DFT results

Compound & Space group & Case & Theory & Result \\
\hline
VNbC$_2$ (vanadium niobium carbide) & R$\bar{3}$m, No. 166 & - & DFT-r2SCAN & V/N 10 Å³/atom \\
Hg$_2$AsF & R3m, No. 160 & at 4 GPa & DFT-PBE & density of states N(E) averaged over approximately E$_F$ ± 0.2 eV 0.198 states/eV per atom; average band velocity magnitude at E$_F$ 5.136 10⁵ m/s \\